Calculated properties

rev-vdW-DF2 gives the reaction Ru(CH3CH)Cp(CO)2* → RuCp(CO)2* + CH3CH* on Ru(0001) (remark: the barrier may be too low, as DFT didn't follow the whole path) a d_TS(Ru-C), breaking bond of 2.50 angstrom, an abs(ν_imag) at the TS, rigid slab of 102 cm⁻¹, a q_ads(TS), net Bader charge of -1.19 e and a zero-point energy correction to the forward activation energy of -0.04 eV.